Computed values

We ran DFT (PBEsol) on the band of the rock of CH3 bonded to N (mixed with the antisymmetric N-C stretch of CH3 bonded to N; the lower in wavenumber of 2 such; 12 modes per cell) at the reacting site after the step Ti(NMe2)4 → Ti(NMe2)3* + NMe2* on Ru(0001) surface with a (2×2) overlayer of O in hcp hollows at 0.25 ML coverage (1.0 nm² cell) (remark: such values missed their lab check in r2SCAN+rVV10; the product may have lower forms) and found that its mean harmonic wavenumber weighted by IR intensity is 1050 cm^-1.
We ran DD-RSH-CAM on Mn at an interstitial site (Mn_i) in ordered Hf0.5Zr0.5O2 (space group P-1, No. 2) (an ordered alloy) and found that its distance between Mn and its nearest neighbor O in the +4 charge state is 1.80 Å, its distance between Mn and its nearest neighbor O in the +3 charge state is 1.84 Å, its distance between Mn and its nearest neighbor O in the +2 charge state is 1.89 Å, its distance between Mn and its nearest neighbor O in the +1 charge state is 2.02 Å, its distance between Mn and its nearest neighbor O in the 0 charge state is 2.02 Å and its distance between Mn and its nearest neighbor O in the -1 charge state is 2.04 Å.
When a Ga atom (bonded to 4 O; 3.68 Å from the defect) at interstitial H (charge -1; as H on metal; nearest metals Ga at 1.6 Å, Zn at 2.4 Å, Ga at 2.8 Å, Zn at 2.9 Å and Ga at 3.0 Å) in amorphous mixed oxide of indium, gallium and zinc in the atomic proportions 1:4:1 is calculated with HSE06 on r2SCAN geometries (remark: such values missed their lab check; a learned potential made the glass; usually not the lowest form at this charge), the ⁷¹Ga quadrupolar coupling constant C_Q is 13.0 MHz.
We ran r2SCAN meta-GGA on Cr segregated to the coincidence interface between Ru(0001) and Ta-terminated TaN(0001) in the WC structure (most stable site, one solute atom per 1.01 nm², matched at 16:13 surface cells, rotated by 13.9°, TaN strained by 2.2% and 2.2%) (remark: an idealized interface, with no sites tried inside the TaN) and found that its solute-to-nearest-Ru distance for the Cr solute is 2.51 Å, its Bader charge of the chromium solute is 0.86 e, its Hirshfeld magnetic moment on the Cr solute atom is 2.00 μ_B and its site volume of the Cr solute from Voronoi tessellation is 13.3 Å³.
When the aqueous oxidation of the Si-Si bond of SiH(OH)-SiH2 in the ring SiH(OH)(SiH2)3 (a cluster model of amorphous silicon) by H2O2 (3 further explicit waters, etchant at 1 mol/L, multistep oxidation) is calculated with DLPNO-CCSD(T)/CBS//B3LYP-D4 plus ωB97M-V/SMD solvation (remark: this method missed its lab check; the change with temperature is unreliable), the per-bond log10 TST rate (rate in s⁻¹) for 1 M etchant at T = 80 °C is -1.3.
We ran ωB97M-V/C-PCM//B3LYP-D4 on the aqueous cleavage of the Sn-O bond of Sn(OH)3-OIn(OH)2(H2O) (a cluster model of an oxide of In, Ga, Zn or Sn, such as IGZO or ITO) by HF with H3O⁺ (3 further explicit waters, etchant at 1 mol/L, its parts already together, a path on which the metal first binds the new group) (remark: this method missed its lab check; includes the metal's uptake of water; the metal may hold too few waters; forms with a further bridge, which can be much lower, were left out) and found that its free-energy difference at 25 °C (first intermediate, with the bond intact and a non-water entering group attached to the metal, minus separated reactants) is -193.2 kJ/mol, its relative Gibbs energy ΔG of INT2 (bond uncleaved, incoming non-water group bound to the metal, 25 °C, separated reactants as zero) is -140.3 kJ/mol, its Gibbs free energy change from the isolated reactants to transition state 3 (tin–oxygen bond scission) at 25 °C is -146.1 kJ/mol and its free energy of the product complex with respect to the isolated reactants at 25 °C is -181.4 kJ/mol.
When a single Ti adatom on graphene with its in-plane lattice constant expanded by 1.5% in both directions is calculated with transition-state theory on rev-vdW-DF2 (remark: the same calculation in r2SCAN+rVV10 missed its lab check on barriers; a closer site of lower spin may have been missed; the prefactor is assumed, and may be tenfold off), the jump rate per path along the easiest diffusion direction at 25 °C is 4300 s⁻¹, the jump rate per path along the easiest diffusion direction at 100 °C is 370000 s⁻¹, the jump rate per path along the easiest diffusion direction at 250 °C is 6.5e+07 s⁻¹ and the jump rate per path along the easiest diffusion direction at 400 °C is 1.2e+09 s⁻¹.
When the reaction Ge-O-H* + AlMe3 → Ge-O-AlMe2* + CH4 (next cycle's ligand exchange; following O-H* + GeCl4 → O-GeCl3* + HCl and then O-GeCl3* + H2O → O-GeCl2(OH)* + HCl and then O-GeCl2(OH)* + H2O → O-GeCl(OH)2* + HCl and then O-GeCl(OH)2* + H2O → O-Ge(OH)3* + HCl; the grafted Ge is bonded to one O of the surface) on α-cristobalite SiO2(101) with 4.9 single silanols per nm² (1.63 nm² cell) is calculated with RPBE//r2SCAN+rVV10 (remark: not checked against measurements), the initial-state adsorption energy ΔE_ads (negative if energetically favourable) is -0.31 eV, the final-state energy with the by-product desorbed, referenced to the isolated reactants is -1.54 eV, the reaction energy from separated reactants to separated products at the most favorable site found is -1.88 eV, the reaction energy ΔE_r before product desorption, referenced to the separated reactants is -1.33 eV and the energy change on desorption of the product molecule (adsorbed → gas) is -0.22 eV.
When Fe/Pt(111) (single adatom) is calculated with r2SCAN+rVV10, the nearest Pt neighbor distance at the minimum-energy binding site is 2.39 Å, the adatom z coordinate at its ground-state site, with the clean surface's topmost atom at z = 0 is 1.74 Å, the Bader charge q in the most favorable site is 0.82 e, the absolute Hirshfeld spin moment of the adatom at its most stable site is 3.66 μ_B and the hcp−fcc hollow-site energy difference is 0.033 eV.
We ran r2SCAN meta-GGA on a complex of one nitrogen vacancy and 2 fluorine atoms near the interface of Al2O3 on Al0.25Ga0.75N(0001) (1.5 Å into the Al0.25Ga0.75N from interface 1, the Ga face, (0001), of Al0.25Ga0.75N against Al2O3) (remark: one site in one model; the defect moves or rebonds away from this site; not checked against measurements) and found that its energy required to remove 2 F as free atoms, with the charge staying at +2 is 7.12 eV and its E_b relative to 2 isolated F atoms (E_b > 0 if bound), E_F at the conduction band minimum of Al0.25Ga0.75N is 9.83 eV.
We ran RPBE//r2SCAN+rVV10 on the reaction OH(surface) + 1/2 Br2(g) → Br(surface) + 1/2 O2(g) + 1/2 H2(g) on hydroxyl-terminated MgO(111) slab with 13.1 bridging OH per nm², modified by substituting Br for 1.1 OH per nm² (0.92 nm² cell) (remark: not checked against measurements) and found that its average ΔE of reaction over the coverage range from zero to the present coverage is 1.58 eV.
When Pt at the Ga position (Pt_Ga) in zinc-blende GaP (charge -2, spin 1/2, about Cs symmetry, nucleus: Ga with 4 P at 2.32 to 2.38 Å, 3.72 Å from the atom with the most spin, mean of 3 alike) is calculated with HSE06 hybrid DFT (remark: the isotropic part lacks core polarization), the smallest-magnitude principal value of the ⁶⁹Ga hyperfine tensor is 111 MHz, the middle principal value of A(⁶⁹Ga) by magnitude is 113 MHz and the largest-magnitude principal value of the ⁶⁹Ga hyperfine tensor is 128 MHz.
When Al on In's site next to Ga on In's site in bixbyite In2O3 (space group Ia-3) (charge +1, spin 1/2, on the In site with 6 O at a mean 2.18 Å and the In site with 6 O at a mean 2.19 Å, about C1 symmetry, nucleus: In with 6 O at 2.09 to 2.36 Å, 4.77 Å from the atom with the most spin) is calculated with HSE06 hybrid DFT, the ¹¹⁵In nuclear quadrupole coupling constant is -217 MHz, the η_EFG is 0.37, the Voronoi atomic spin population ρ is 0.001 electrons, the local s-channel spin population (PAW-sphere projection) is -0.002 electrons and the atomic d spin population ρ_d (PAW sphere) is 0.002 electrons.
We ran rev-vdW-DF2 on an ordered monolayer of the sulfonic acid C8H18O3S (R-SO3H → RSO3* + ½ H2, R = octyl) on pristine Au(111) (4.58 molecules per nm², 1 per cell) (remark: this kind of calculation missed its lab check; such changes were mostly too negative; without the herringbone reconstruction) and found that its ΔWF upon coating is -1.51 eV.
When an O atom (bonded to 1 In, 1 Ga and 2 Zn; 2.89 Å from the defect) at an O vacancy (charge 0; the missing O was bonded to 1 In, 1 Ga and 2 Zn; nearest metals Ga at 1.6 Å, Zn at 1.7 Å, In at 2.1 Å, Zn at 2.6 Å and Ga at 3.3 Å) in amorphous mixed oxide of indium, gallium and zinc in the atomic proportions 1:1:4 is calculated with r2SCAN meta-GGA (remark: not checked against measurements; a learned potential made the glass; with the core hole its sign may differ), the O 1s XPS binding energy shift (initial-state approximation) referenced to the mean of all O sites in the defect-free film is 0.23 eV and the initial-state chemical shift of the O 1s XPS binding energy from the same atom's defect-free value is -0.07 eV.
We ran HSE06 on r2SCAN geometries on an O atom (bonded to 4 Zn; 3.46 Å from the defect) at an O vacancy (charge +2; the missing O was bonded to 4 Zn; nearest metals Zn at 1.6 Å, Zn at 1.9 Å, Zn at 2.2 Å, Zn at 2.5 Å and Zn at 3.1 Å) in amorphous Ga-Zn oxide (Ga:Zn = 1:5) (remark: such values missed their lab check; a learned potential made the glass; includes a lasting rearrangement of the glass) and found that its electric quadrupole coupling constant C_Q of the O-17 nucleus is -2.26 MHz.